DFT results

1. cubic AsB [F-43m], point defect Co_i: DD-RSH-CAM (remark: this charge state isn't settled) nearest-neighbour distance dNN of Co (neighbour: B), charge +1 2.12 Å